First-principles data

Task: estimate the DFT (PBEsol) result for Nb3AlN (Cmcm).
Answer: average volume per atom 14.4 Å³ per atom

Q: What does DFT (PBEsol) give for Co3Pt2 (P-3m1)?
A: The average volume per atom is 12.7 Å³ per atom.